| compound | case | method | remark | core-level Cu 2p3/2 binding energy (from the Fermi level, calibrated to one measured line) [eV] | core-level Cu 2p3/2 binding-energy shift (relative to the substrate's own line) [eV] | initial-state part of the Cu 2p3/2 shift (relative to the substrate's own line) [eV] | final-state (screening) part of the Cu 2p3/2 shift (relative to the substrate's own line) [eV] |
|---|---|---|---|---|---|---|---|
| clean (111) surface of copper | surface Cu atom (bonded to 9 Cu, and to C of the adsorbate; 0.1 Å above the adsorbate-free surface's top heavy atom; one of 3 alike) beside the adsorbed product of the step InMe3 → InMe2* + Me*, at a coverage of 1.14/nm² | r²SCAN ΔSCF on r²SCAN+rVV10 geometries | its lab check passed, but had no case like this; the product may have lower forms | 932.62 | -0.18 | -0.20 | 0.02 |